Simulation summary

Crystal & Case & Theory & Remark & Result \\
\hline
gaseous Zr(CF3)(OMe)3⁺ & doublet, rearranged, cation of: trimethoxo(trifluoromethyl)zirconium & ωB97X-D3(BJ) & - & shortest Zr–C distance 2.491 Å; shortest Zr–O distance 1.887 Å \\
gaseous ZrCpMe2⁻ & singlet, anion of: (cyclopentadienyl)dimethylzirconium & ωB97X-D3(BJ) & a ground state's spin is unsure & shortest central atom–ligand distance d(Zr–C) 2.301 Å; largest Zr–C separation between centre and ligand 2.590 Å; C–Zr–C valence angle 120 degrees; ∠(C–Zr–Cp)_min 112 degrees; max ∠(C–Zr–Cp) 128 degrees \\